When Cl at the 52.2° Σ75 (3 -4 0)/(2 -11 10) asymmetric GB in bcc Mo (most stable arrangement found, 5.37 solute atoms per nm²) is calculated with DFT-r2SCAN (remark: not checked against measurements; the solute changed the boundary's structure; a lower structure may exist), the mean E_seg per solute from the lowest-energy site in bulk Mo, negative if bound is -3.82 eV.